Calculated properties

## ScAgF4 (space group P21/c, #14), (110) slab, 9.7 Å thick film
GGA-PBEsol results
specific surface energy: 0.40 J/m2

## MgHg2ZnS4 (space group R3m, #160), (11-20) slab, 10.1 Å thick film
r2SCAN meta-GGA results
specific surface energy: 0.37 J/m2

## Fe13Co3 (space group P4/mmm, #123), Vac_Co⁰ center (site 3 of 3), 32-site supercell, μ_Co at the Co-rich limit
r²SCAN+rVV10 results
remark: doubtful: it includes the strain energy of another functional's geometry
ΔEf: 2.70 eV

## Mg3Zn8Al (space group Cm, #8)
HSE06 hybrid DFT results
density of states within about 0.4 eV of the Fermi energy: 0.244 states/eV per atom

## Ca2Bi3 (space group C2/m, #12)
PET-OMat-S (machine-learned potential) results
Hill shear modulus: 15.44 GPa
Young's modulus E in the Hill approximation: 40.78 GPa
ν_VRH: 0.321
longitudinal sound velocity vl (polycrystalline): 2.871 km s⁻¹
polycrystalline transverse sound velocity: 1.475 km s⁻¹
Debye temperature from elastic wave velocities: 153.2 K

## ordered Cd0.2Zn0.8Te (space group I-4, #82), (100) slab, 9.7 Å thick film
r2SCAN meta-GGA results
electron affinity (EA): 3.70 eV

## SrScPt2Zn (space group I-4m2, #119), (100) slab, 4.2 Å thick film
r²SCAN+SOC results
remark: doubtful: it includes the strain energy of another functional's geometry
specific surface energy: 1.13 J/m2

## black P (space group Cmce), Bi substituting for P, 1 in 24
rev-vdW-DF2 results
density of states within about 0.4 eV of the Fermi energy: 0.064 states/eV per atom